{"compound": "bare ruthenium (0001) substrate compared with AlN(0001) whose uppermost Al sites are 75% NH2-capped and 25% NH3-capped", "system": "initial uptake of bis(ethylcyclopentadienyl)ruthenium after the inhibitor butylphosphonic acid (100 Pa; a full layer wherever it stays), under 10 Pa of precursor", "method": "transition-state theory on optB88-vdW//r²SCAN+rVV10 (no better than guessing on published processes)", "remark": "r2SCAN+rVV10 missed its lab check on sticking probabilities; first steps on ideal surfaces, not a film's selectivity; this approach missed its lab check on selectivity; uptake on AlN may be too low; uptake on Ru(0001) may be too low", "log10 of the ratio of the uptake rate on Ru(0001) to that on AlN at 150 °C": -49.9, "log10 of the ratio of the uptake rate on Ru(0001) to that on AlN at 250 °C": -40.6}